Calculated properties

crystal	symmetry	system	theory	substitutional energy [eV]
Y2Cu4AlGe3	C222	Sb substituting for Ge (5-fold site), 1 in 9	DFT-HSE06	0.0
HfTi4NbN6	Pm	Pb substituting for Ti (site 4 of 4), 1 in 8	DFT-r2SCAN	8.2
SnZrS4	Pmn2_1, orthorhombic	Mo_Sn, 1/4 substitution	r2SCAN+rVV10	-0.3
Pb6SSe2Te3	P3m1, trigonal	Br_Se (site 2 of 2), 1/8 substitution	PET-MAD-S 1.6 (machine-learned potential)	-0.2